Computed values

Q: What does optB86b-vdW give for an antiparallel bilayer of SnSe2 on HfSe2 in AbC CbA stacking (sites lettered from the bottom, anions in capitals, strained to a common lattice) (remark: not checked against measurements)?
A: The Δφ (electrostatic potential in vacuum, above minus below) is 34.1 mV.